Computed values

r2SCAN+rVV10 predicts that a top Hf atom (originally bonded to already come out onto the surface, 6.3 Å from its site, and has 6 F) carrying 1 I (the surface has 1 F fewer) on fluorinated monoclinic HfO2(-111), with 18.3 F per nm² (in a rebuilt form of the surface, 1.31 nm² cell) (remark: the surface has many rebuilt forms, and lower ones may exist; the surface is metastable, as it has a lower form) has a Hf Bader charge of 2.70 e, an outward displacement of the Hf atom of -0.01 angstrom, a minimum Hf-surface bond length of 2.17 angstrom and a number of surface atoms still bonded to the Hf atom of 3.